Computed values

monoclinic HfO2 [P21/c], In on Hf's site next to Nb on Hf's site, charge +1, spin 1/2, about C1 symmetry, nucleus: O with 3 Hf at 2.04 to 2.19 Å, 2.71 Å from the atom with the most spin; DD-PBE0 on HSE06 geometries (remark: the sign means little, as η is near 1); quadrupole coupling eQVzz/h of ¹⁷O: -1.55 MHz